Compound & Symmetry & System & Method & Remark & Result \\
\hline
ferroelectric LiO$_3$Ta & - & Nb$_{Ta}$ & r²SCAN & - & no. of unpaired e⁻ (charge +3) 1; no. of unpaired e⁻ (charge 0) 0.0; no. of unpaired e⁻ (charge -1) 1; local magnetic moment on the Nb atom in charge state +3, within its PAW sphere -0.02 Bohr magnetons; local magnetic moment on the Nb atom in charge state -1, within its PAW sphere 0.49 Bohr magnetons \\
monoclinic Al$_3$N$_4$Y & Cm, no. 8 & Rh$_{Al}$, ordered alloy, Wyckoff position 2a, coordinated by 4 N at an average distance of 1.95 Å & r²SCAN & the spin is unsure & no. of unpaired e⁻ (charge +2) 0.0; no. of unpaired e⁻ (charge +1) 1; local magnetic moment on the Rh atom in charge state +1, within its PAW sphere 0.57 Bohr magnetons \\